DFT results

With PBEsol+D3, we obtain for GaAl3O6 (space group R-3) (R-3 order with 50% unlike pairs) (remark: doubtful: it includes the strain energy of another functional's geometry) a configurational energy (R3 ordering taken as zero) of 3.060 meV/atom.
Calculations on rhombohedral CdP2SnS6 (space group R-3, no. 148) (R-3-ordered, unlike-pair fraction 0%) with PET-OMat-S (machine-learned potential) (remark: doubtful: it includes the strain energy of another functional's geometry) yield a configurational energy (R3 ordering taken as zero) of 2.526 meV/atom.
With SCAN, we obtain for rhombohedral ScIn2GaO6 (space group R-3, no. 148) (R-3-ordered, unlike-pair fraction 100%) (remark: doubtful: it includes the strain energy of another functional's geometry) a configurational energy (R3 ordering taken as zero) of 4.232 meV/atom.
With PBE, we obtain for rhombohedral ordered LiNb0.5Ta0.5O3 (space group R-3, no. 148) (R-3-ordered, unlike-pair fraction 0%) a configurational energy (R3 ordering taken as zero) of -1.135 meV/atom.
Calculations on Ga3AlO6 (space group R-3) with GFN1-xTB (tight binding) yield a configurational energy (R3 ordering taken as zero) of -1.631 meV/atom.
With PBE, we obtain for rhombohedral ScAl3O6 (space group R-3, no. 148) (remark: doubtful: it includes the strain energy of another functional's geometry) a configurational energy (R3 ordering taken as zero) of 14.40 meV/atom.
With PBE, we obtain for InGa3O6 (space group R-3) (R-3 order with 12% unlike pairs) a configurational energy (R3 ordering taken as zero) of 1.917 meV/atom.
With PBEsol, we obtain for In3GaO6 (space group R-3) (R-3 order with 12% unlike pairs) a configurational energy (R3 ordering taken as zero) of 8.020 meV/atom.